Computed values

We ran rev-vdW-DF2 on Ni(CH2CHCH2)Cp adsorbed on Ni-terminated δ-Ni2Si(100) (axes b < a < c) precovered with 5.7 CH3 per nm² (1.05 nm² cell) and found that its shortest bond from adsorbate C to surface Ni is 2.17 Å, its longest Ni-C bond length within the adsorbate is 2.16 Å and its longest C-C bond length within the adsorbate is 1.46 Å. We ran PBEsol on a lithium interstitial defect in cubic carbon in Fd-3m (neutral, 1 unpaired electron) (remark: from a small supercell, whose images affect the defect strongly) and found that its distance from Li to C (the 6th to 7th nearest C) is 1.83 Å, its stretching force constant between Li and C (the 6th to 7th nearest C) is 6.8 eV/Å², its distance from Li to C (the 8th to 9th nearest C) is 1.85 Å, its stretching force constant between Li and C (the 8th to 9th nearest C) is 5.9 eV/Å², its distance from Li to C (the 10th nearest C) is 1.94 Å and its stretching force constant between Li and C (the 10th nearest C) is 3.5 eV/Å². We ran HSE06 on r2SCAN geometries on the recoil ejection of Si from the surface of reconstructed clean β-Si3N4(0001) (kick 25° from the outward normal at a random open azimuth to the Si atom, which has 3 Si-N bonds to the surface and lies 0.66 Å below the highest atom, 1.50 nm² cell at 0 K) (remark: not checked against measurements) and found that its frozen-atom removal energy (to take neutral Si far away with every atom frozen) is 13.29 eV. When the aqueous cleavage of the Si-Cl bond of Si(SiH3)3-Cl (a cluster model of silicon after a halogen's etch) by OH⁻ (3 further explicit waters, etchant at 1 mol/L, direct path with no adduct) is calculated with DLPNO-CCSD(T)/CBS//B3LYP-D4 plus ωB97M-V/SMD solvation (remark: this method missed its lab check; the change with temperature is unreliable), the log10 of the Eyring rate per bond in s⁻¹ (80 °C, 1 mol/L of etchant) is 4.8. When the recoil ejection of HfF4 from the surface of reconstructed, initially unterminated m-HfO2(001) with 2 F substituting for each O (11.4 per nm²) (kick along the outward normal to the group HfF4 as a whole with ligands that it shared with its neighbours, which has 2 Hf-O, 1 Hf-F and 4 F-Hf bonds to the surface and whose Hf lies 1.22 Å below the highest atom, 1.06 nm² cell at 0 K, one trajectory after a recoil of 19.1 eV) is calculated with r2SCAN molecular dynamics (remark: may be off, as the trajectory didn't conserve energy well), the kinetic energy of the HfF4 along the normal (at 14.78 fs) is 16.22 eV, the kinetic energy of the HfF4 along the normal (at 29.65 fs) is 12.74 eV, the kinetic energy of the HfF4 along the normal (at 47.9 fs) is 10.03 eV, the kinetic energy of the HfF4 along the normal (at 64.85 fs) is 8.31 eV, the kinetic energy of the HfF4 along the normal (at 85.54 fs) is 6.97 eV and the kinetic energy of the HfF4 along the normal (at 108.88 fs) is 5.79 eV. When adsorbed H atom on Br-precovered Mo(321), Br precoverage 6.3 × 10¹⁴ cm⁻² (1.11 nm² cell) is calculated with RPBE//rev-vdW-DF2 (remark: the same calculation in rev-vdW-DF2 missed its lab check on clean surfaces), the formation energy (against H2(g)) is -0.49 eV and the change in adsorption energy from the clean surface (positive if weaker) is 0.20 eV. We ran BEEF-vdW on rescaled rev-vdW-DF2 geometries on F out-diffusion at the Rh(111) surface (the most weakly bound atom of an adsorbed layer of 5.3 F atoms/nm² (3 per cell), with the others left on the surface, from its most stable site 2.15 to 4.3 Å deep to that on the surface) (remark: not checked against measurements; a host atom moved far off its site; metastable, as a structure with a displaced host atom lies lower; a lower route may have been missed) and found that its overall barrier (without zero-point energy) is 0.95 eV. We ran RPBE on rescaled r2SCAN geometries on (10-10) cleavage of hexagonal zirconium diboride in P6/mmm (AlB2-type structure, with a stepped cut in a cell of 3.17 × 7.10 Å) (remark: not checked against measurements; may be of another magnetic state) and found that its relaxed work of separation (both faces together, for the lowest structure found in r2SCAN) is 6.64 J/m². We ran RPBE//rev-vdW-DF2 on cod adsorbed on Al/Cu-terminated θ-CuAl2(101) (cod: 1,5-cyclooctadiene) (remark: the same calculation in rev-vdW-DF2 missed its lab check) and found that its adsorption energy (negative if bound) is 0.27 eV and its formation energy (against CH4(g) and H2(g)) is 9.57 eV. We ran r2SCAN+rVV10//rev-vdW-DF2 on the reaction NiCp(NO)* → Ni(Cp)* + NO* on Ni/Si-terminated NiSi(111) precovered with 5.2 CH3 per nm² (1.16 nm² cell) (remark: the same calculation in rev-vdW-DF2 missed its lab check on clean surfaces' barriers; the layer rearranges into a higher form than its reference, and a lower one may exist; an adsorbed state may be short-lived) and found that its activation barrier from the adsorbed reactant is 0.27 eV. When the decomposition of surface-bound (CH3)3CNH2 to surface-bound CH3C(CH2)(CH3)NH2 and H on Ir(111) with 6.8 coadsorbed Cl atoms per nm² (1.03 nm² cell) is calculated with RPBE//rev-vdW-DF2 (remark: the reactant is unbound in this method, so this means little), the activation barrier from the adsorbed reactant is 0.85 eV. When a Ga atom (bonded to 4 O; 2.99 Å from the defect) at an O vacancy holding one H (charge +1; as H on metal; the missing O was bonded to 1 In and 2 Ga; nearest metals Ga at 2.0 Å, In at 2.1 Å, Ga at 3.0 Å, Ga at 3.1 Å and Ga at 3.6 Å) in amorphous In-Ga oxide (In:Ga = 1:5) is calculated with LAK on r2SCAN geometries (remark: such values missed their lab check; a learned potential made the glass), the quadrupole coupling C_Q of ⁷¹Ga is 23.2 MHz. When the gas-phase oxidative addition Ru(chd)(CO)2 + HF → RuH(chd)F(CO)2 (chd: 1,3-cyclohexadiene) is calculated with ωB97X-D3(BJ), the activation entropy at 298 K and 1 bar (from separated reactants, singlet path) is -140.3 J/(mol K) and the zero-point contribution to the activation enthalpy (from separated reactants, singlet path) is -2.9 kJ/mol. We ran r2SCAN+rVV10//rev-vdW-DF2 on the reaction Si2H6* → SiH3SiH2* + H* on Si-terminated tetragonal MoSi2(112) precovered with 1.8 C6H6 per nm² (1.65 nm² cell) (remark: not checked against measurements; an adsorbed state may be short-lived) and found that its reaction energy (each species adsorbed separately) is -0.78 eV. When O-site N in amorphous In-Zn mixed oxide ([In]:[Zn] = 5:1) (at an O site originally bonded to In at 2.05 Å, In at 2.09 Å, In at 2.09 Å) is calculated with r2SCAN (remark: a learned potential made the glass; not checked against measurements, and a related check on crystals missed; the RPA puts such levels lower in energy; one site in one model; may include the glass's own relaxation; in a larger cell the conduction band may take its electrons; includes a lasting rearrangement of the glass), the transition level below conduction band (+1/-1) is 0.11 eV. When the reaction HI(g) → I(surface) + 1/2 H2(g) on Ru(0001) surface carrying 7.9 adsorbed iodine atoms per nm², with no termination before adsorption (0.76 nm² cell) is calculated with rev-vdW-DF2//r2SCAN+rVV10 (remark: r2SCAN+rVV10 missed its lab check), the mean reaction energy (from zero up to this coverage) is -1.66 eV.